Calculations on Si on the La site in A-lanthanum oxide (overall spin moment 0 μB when the defect charge is +1, 1 μB when it is 0) with DFT-r2SCAN (remark: one charge is never the lowest (negative U); depends on the cell's size; the host also self-traps holes; such values missed their lab check) yield a photoluminescence linewidth at 0 K for recombination of a valence-band hole with the defect in charge state 0 of 0.45 eV.
Calculations on Y on the Al site adjacent to C on the Al site in sapphire (alumina) (charge +2, spin 1/2, about C1 symmetry, nucleus: Y with 6 O at 2.02 to 2.38 Å, part of the defect, 4.23 Å from the atom with the most spin) with PBEsol on HSE06 geometries yield a spin density integrated over the atom's Voronoi cell of 0.005 electrons.
Calculations on S at a substitutional site adjacent to In at a substitutional site in silicon (charge 0, spin 1/2, about C3v symmetry, nucleus: In with 3 Si at 2.52 Å and 1 S at 2.69 Å, part of the defect, 3.99 Å from the atom with the most spin) with DD-PBE0 on HSE06 geometries (remark: probably depends on the cell's size; the isotropic part lacks core polarization) yield an indium-115 isotropic HFC constant of 14.7 MHz and an anisotropic ¹¹⁵In hyperfine interaction constant b (A∥ = a + 2b) of 5.80 MHz.
Calculations on thermal Rh ALD (Rh(C2H4)2(acac) + O3) on Rh(100) (doses: 10 Pa for 2 s then 100 Pa for 10 s, with 5 s purges, acac: acetylacetonate) with a mean-field microkinetic model on RPBE//rev-vdW-DF2 (worse than guessing on published processes) (remark: this model missed its lab check; the model has no sink for the precursor's carbon, so any that stays limits growth; saturation is unsure, as dense layers rebuild the surface; no growth of Rh; that may be false, as this functional puts deposition too far uphill) yield a net Rh deposition per ALD cycle at 200 °C of 0.014 atoms/nm² and a net Rh deposition per ALD cycle at 300 °C of 0.012 atoms/nm².
Calculations on an O atom (bonded to 3 Ga; 3.26 Å from the defect) at an O vacancy (charge 0; the missing O was bonded to 2 In, 1 Ga and 1 Zn; nearest metals Zn at 1.4 Å, In at 1.8 Å, In at 2.3 Å, Ga at 2.7 Å and Ga at 3.8 Å) in amorphous 2:3:1 indium-gallium-zinc oxide with LAK on r²SCAN geometries (remark: such values missed their lab check; a learned potential made the glass) yield a ¹⁷O NMR quadrupolar coupling parameter C_Q of 5.26 MHz.
Calculations on the reaction In-O-H* + SiMe3(NMe2) → In-O-SiMe3* + HNMe2 (next cycle's ligand exchange; following O-H* + InMe3 → O-InMe2* + CH4 and then O-InMe2* + H2O → O-InMe(OH)* + CH4 and then O-InMe(OH)* + H2O → O-In(OH)2* + CH4; the grafted In is bonded to one O and one OH of the surface) on α-cristobalite SiO2(101) at a hydroxyl coverage of 4.9 nm⁻² (one OH per silanol Si) (calculated in a cell of 1.63 square nanometers) with r²SCAN+rVV10 (remark: the starting surface has a lower form) yield a ZPE correction to the pre-reaction adsorption energy of -0.01 eV and a zero-point contribution to the reaction energy, with reactants and products each at infinite separation of 0.06 eV.
With PW6B95-D3(BJ)//ωB97X-D3(BJ), we obtain for the gas-phase proton-transfer reaction Ga(OH)F2 + H2O → Ga(OH)2F + HF a reaction enthalpy ΔHr (298 K) of 20.5 kJ/mol.
Calculations on an ordered monolayer of the alcohol C8H18O (R-OH → RO* + H*, R = octyl, H* on a surface anion) on rutile TiO2, clean (110) surface (Γ = 3.49 molecules nm⁻², 2/cell) with rev-vdW-DF2 (remark: this kind of calculation missed its lab check; sensitive to the slab's thickness; such changes were mostly too negative; protons moved, so the layer isn't quite the equation's product) yield a Φ_coated − Φ_uncoated (step in E_vac at zero band bending) of -1.65 eV.